Calculations on In2B3N5 (#119) (at 2 GPa) with PBEsol (remark: doubtful: two programs disagree under PBEsol) yield a static dielectric constant of 19.2.

Calculations on RhAlI6 (#5) with rVV10 yield a hole mass (harmonic mean over directions) of 1.318 m_e, a shear modulus (Hill average) of 11.30 GPa, a Young's modulus (Hill average) of 28.58 GPa and a Poisson's ratio (Hill average) of 0.264.

With WC, we obtain for LiIrSe2 (#166) (+3% biaxial strain in the (11-20) plane) a calculated smallest direct gap of 0.761 eV.

Calculations on Ag2Ga2GeO6 (#12) with HSE06 yield a density of 6.221 g/cm³, a mean distance to the nearest neighbour of 1.951 Å, a lattice constant a of 5.088 Å, a lattice constant b of 8.825 Å, a lattice constant c of 6.371 Å and a β of the conventional cell of 102.1 °.

Calculations on Sc2TiAlC (#123) with LDA yield a volume of 16.0 Å³/atom.

With LDA, we obtain for Li2InO2F (#164) a volume of 9.8 Å³/atom.

With PBEsol, we obtain for Cd3Zn4Se7 (#160) a hole mass (harmonic mean over directions) of 0.234 m_e, a shear modulus (Hill average) of 21.05 GPa, a Young's modulus (Hill average) of 56.32 GPa, an elastic constant C11 of 88.75 GPa and an elastic constant C12 of 41.35 GPa.

With r2SCAN, we obtain for FeSeS (#31) (+0.75% shear strain between [010] and [001]) a lowest optical phonon at the zone centre (negative if imaginary) of 165.0 cm⁻¹, a mean lattice thermal conductivity at 300 K of 25.32 W/(m K) and a mean lattice thermal conductivity at 300 K with a single isotope of each element of 28.08 W/(m K).

Calculations on Ba2CuAu (#160) (on the lattice of Ba2CuZn) with PBEsol yield a phonon-limited resistivity at 300 K of 28.4 μΩ cm.

With SevenNet-l3i5 (machine-learned potential), we obtain for BaTcN3 (#63) a lowest optical phonon at the zone centre (negative if imaginary) of -71.19 cm⁻¹.

With r2SCAN+D3(BJ), we obtain for HfTe2 (#12) a volume of 30.8 Å³/atom.

Calculations on MgCd3SeTe3 (#6) (on the lattice of MgCd3STe3) with r2SCAN (remark: without LO-TO splitting) yield a highest zone-center phonon frequency of 282 cm-1.

With MACE-MPA-0 (machine-learned potential), we obtain for Y6InSnC2 (Fm-3m) (remark: without LO-TO splitting) a highest zone-center phonon frequency of 450 cm-1.

Calculations on HfTiGe2 (#10) with optB88-vdW yield a density of states within about 0.2 eV of the Fermi level of 0.462 states/eV per atom and a mean Fermi velocity of 3.640 10⁵ m/s.

With r2SCAN, we obtain for Sn3Si4C3 (#160) (+3% biaxial strain in the (0001) plane) a volume of 18.8 Å³/atom.

Calculations on In2Al2P3Sb (#8) (on the lattice of In2Al2As3Sb) with PBEsol (remark: without LO-TO splitting) yield a highest zone-center phonon frequency of 381 cm-1.